Simulation summary

Formula; Symmetry; Case; Theory; Result
Ni2AgPt4; Imm2; -; PET-OMat-S (machine-learned potential); V/N 14.7 Å³ per atom
Cr2Pt9Cu; I4/mmm; I4/mmm order with 67% unlike pairs; r²SCAN; net magnetization 0.45 μ_B/atom